Calculated properties

| formula | space group | functional | dense-line contrast of the mask [%] | mask ΔBF between two pitches [nm] |
|---|---|---|---|---|
| MgIr3 | Imm2 | Meep, on r2SCAN | 95.4 | 9.2 |
| Tb2Al | Pnma | Meep, on r2SCAN | 93.9 | 11.3 |
| Ba2NiRuO6 | Fm-3m | Meep, on r2SCAN | 99.8 | 12.4 |
| IrIn | Pm-3m | Meep, on r2SCAN | 96.9 | 5.0 |
| YAuGe | P6_3mc | Meep, on r2SCAN | 93.9 | 9.4 |
| Ti3MnCo4 | R-3m | Meep, on r2SCAN | 92.8 | 15.7 |
| Tb2RhIr | Fm-3m | Meep, on r2SCAN | 94.2 | 6.7 |
| Ti3CBi | Pm-3m | Meep, on r2SCAN | 92.5 | 10.7 |
| MgZr2N3 | Pnma | Meep, on r2SCAN | 99.6 | 8.6 |
| Ti3W13 | Amm2 | Meep, on r2SCAN | 89.8 | 11.7 |
| HfRuGa | P-62m | Meep, on r2SCAN | 92.7 | 9.3 |
| Fe6ZnInN2 | R-3m | Meep, on r2SCAN | 94.0 | 9.0 |
| Ba2NiOsO6 | P-3m1 | Meep, on r2SCAN | 100 | 15.3 |
| La3Pt8Ga3 | C2/m | Meep, on r2SCAN | 95.4 | 7.7 |
| Ag4ZnIn | C2/m | Meep, on r2SCAN | 95.6 | 14.4 |
| MnCo8 | I4/mmm | Meep, on r2SCAN | 93.6 | 10.7 |
| NdCdSn | I4/mmm | Meep, on r2SCAN | 92.4 | 14.5 |
| La2NiOsO6 | P2_1/c | Meep, on r2SCAN with the gap of HSE06 | 99.9 | 15.1 |
| MgRuSn2 | Cmcm | Meep, on r2SCAN | 92.1 | 12.6 |
| iron(III) titanate (Fe2TiO5) | C2/c | Meep, on r2SCAN with the gap of HSE06 | 99.4 | 6.3 |
| Ir2MnGa | Fm-3m | Meep, on r2SCAN | 94.0 | 7.4 |
| Ta2Mo | I4/mmm | Meep, on r2SCAN | 89.9 | 11.4 |
| Pr3Ni4Si4 | Immm | Meep, on r2SCAN | 94.7 | 6.6 |
| La2Ni3Ga | P6_3/mmc | Meep, on r2SCAN | 95.8 | 9.6 |
| Al3Ge | Pm-3m | Meep, on r2SCAN | 93.7 | 19.0 |
| Nb6Mo5Pt | Immm | Meep, on r2SCAN | 90.4 | 13.2 |
| AlSnBi | I4mm | Meep, on r2SCAN+rVV10 | 93.4 | 18.8 |
| NpRh8 | I4/mmm | Meep, on r2SCAN | 92.3 | 13.8 |
| Mn3Fe | Immm | Meep, on r2SCAN | 92.9 | 13.1 |
| FeCo4Ni4 | I4/mmm | Meep, on r2SCAN | 95.0 | 9.3 |
| Ba2PbBiO6 | C2/m | Meep, on r2SCAN | 100 | 16.0 |
| Tb2Mo2C3 | C2/m | Meep, on r2SCAN | 95.0 | 7.3 |